When the Σ39 (752)[-111] symmetric tilt grain boundary in fcc Cu is calculated with DFT-r2SCAN (remark: this method missed its lab check), the excess energy of the grain boundary per unit area is 0.961 J m⁻² and the excess volume per unit interface area is 0.29 angstrom.